First-principles data

We ran RPBE//r²SCAN+rVV10 on the etch step (*Si)SiCl3 + HCl(g) → *SiH + SiCl4(g) (HCl breaking the last Si-Si back bond; once the site has reacted with 2 HCl) on Si(111), with one H on each top Si atom (1.15 nm² cell) (remark: not checked against measurements) and found that its adsorption energy before reaction (negative if bound) is 0.04 eV and its reaction energy (from the separated reactants to the separated products, at the best site found) is -1.93 eV. When the etch step (*O)2SiF2 + ClF3(g) → (*O)SiF3 + *OClF2 (ClF3 breaking the Si-O back bond) on α-quartz SiO2(0001) with 9.7 F per nm² (in-plane supercell area: 1.44 nm2) is calculated with RPBE//r²SCAN+rVV10 (remark: not checked against measurements), the adsorption energy before reaction (negative if bound) is 0.16 eV.